[r²SCAN+rVV10 and r²SCAN] MoTeS (R3m): elastic constant (C11) = 177 GPa, elastic constant (C12) = 42.8 GPa, elastic constant (C13) = 15.8 GPa, elastic constant (C33) = 49.8 GPa, elastic constant (C44) = 19.6 GPa, elastic constant (C14) = 4.8 GPa